DFT results

r2SCAN+rVV10 run on TiSi2 (010) [Cmcm]/AgLaOS (001) (remark: this method failed a lab check: work of separation) finished: ideal work of separation (W_sep) = 2.05 J/m²
HSE06 with spin–orbit coupling run on In0.4375Al0.5Ga0.0625Sb/In0.25Ga0.75Sb heterojunction, strained to In0.125Al0.875Sb (001) finished: Ec(In0.25Ga0.75Sb) - Ec(In0.4375Al0.5Ga0.0625Sb) = -0.551 eV, Ev(In0.4375Al0.5Ga0.0625Sb) - Ev(In0.25Ga0.75Sb) = -0.176 eV, calculated band gap of In0.4375Al0.5Ga0.0625Sb = 1.05 eV, calculated band gap of In0.25Ga0.75Sb = 0.323 eV
r2SCAN+rVV10 run on F-43m GaSb(100) on P-3m1 ZrS2(0001) finished: ideal work of separation (W_sep) = 0.318 J/m², d_min (film–substrate) = 2.46 angstrom, interface dipole = -0.820 eV
r2SCAN+rVV10 with HSE06 band edges run on YF3 (111)–Ta (110) interface finished: ΦBn = 3.48 eV
r2SCAN+rVV10 run on HfTe2 (0001)/AlAs (110) finished: d_min (film–substrate) = 3.54 angstrom, interface dipole = 0.0245 eV
r2SCAN+rVV10 run on P-6m2 MoP(0001) on I-42d CdSnP2(110), fit 2 finished: d_min (film–substrate) = 2.39 angstrom, interface dipole = -0.401 eV
r2SCAN+rVV10 with HSE06 band edges run on CuAlTe2 (110)/MgS (100) heterointerface finished: Ev(CuAlTe2) - Ev(MgS) = 2.02 eV, Ec(CuAlTe2) - Ec(MgS) = 0.301 eV
r2SCAN+rVV10 with HSE06 band edges run on MoTeS on Mo0.75W0.25Te2 (remark: this method failed a lab check: barrier for holes) finished: Ev(Mo0.75W0.25Te2) - Ev(MoTeS) = 1.08 eV
r2SCAN+rVV10 run on SrAg5 (11-21)/RhF3 (01-12) finished: d_min (film–substrate) = 2.31 angstrom, interface dipole = -4.31 eV
r2SCAN+rVV10 with HSE06 band edges run on ZnRh2O4 (110)/InP (110) heterointerface finished: Ev(ZnRh2O4) - Ev(InP) = -0.655 eV, Ec(ZnRh2O4) - Ec(InP) = 0.897 eV
r2SCAN+rVV10 run on Pt (111)/tetragonal HfO2 (001), coincidence cell 3 (remark: this method failed a lab check: work of separation) finished: ideal work of separation (W_sep) = 1.47 J/m²
r2SCAN+rVV10 with HSE06 band edges run on Cu (111) deposited on Te2SO7 (010) (remark: this method failed a lab check: a barrier's change between two metals on one substrate) finished: ΦBn = 0.334 eV, ΦBp = 4.49 eV
r2SCAN+rVV10 run on ZnTe (110)/Cs2PbCl6 (110) finished: ideal work of separation (W_sep) = 0.477 J/m², d_min (film–substrate) = 2.21 angstrom, interface dipole = -1.01 eV
r2SCAN+rVV10 run on Pt (111)/AgInO2 (01-12) (remark: this method failed a lab check: work of separation) finished: ideal work of separation (W_sep) = 1.67 J/m²
r2SCAN+rVV10 with HSE06 band edges run on P-43n Ag3PO4(110) on F-43m CdS(110) finished: Ev(Ag3PO4) - Ev(CdS) = 0.324 eV, Ec(Ag3PO4) - Ec(CdS) = -0.0173 eV
r2SCAN+rVV10 with HSE06 band edges run on I-4 ZnAl2Se4(100) on Fd-3m Si(110), fit 3 finished: Ev(ZnAl2Se4) - Ev(Si) = -0.681 eV, Ec(ZnAl2Se4) - Ec(Si) = 1.43 eV